{"compound": "ZnInCrSe4", "space_group": "Imma, No. 74", "system": "T = 300 K", "method": "DFT (r2SCAN)", "frequency at 50% cumulative lattice thermal conductivity for 100 nm grains [cm⁻¹]": 46, "frequency at 90% cumulative lattice thermal conductivity for 100 nm grains [cm⁻¹]": 142}
{"compound": "Sr2AuN", "space_group": "Cmcm, No. 63", "method": "DFT (r2SCAN)", "Sr-projected mean phonon frequency [cm⁻¹]": 126, "Au-projected mean phonon frequency [cm⁻¹]": 48, "N-projected mean phonon frequency [cm⁻¹]": 315}
{"compound": "Sr2CuO2(CO3)", "space_group": "I4/m, No. 87", "method": "DFT (r2SCAN)", "remark": "has imaginary modes", "phonon ω_min (imaginary modes negative) [cm⁻¹]": -41, "frequency of the highest phonon mode [cm⁻¹]": 1576, "highest Γ-point LO phonon wavenumber [cm⁻¹]": 1571}
{"compound": "Rb6SbO5Cl", "space_group": "F-43m, No. 216", "method": "r2SCAN+rVV10", "remark": "has imaginary modes; without LO-TO splitting", "highest Γ-point phonon frequency [cm⁻¹]": 732}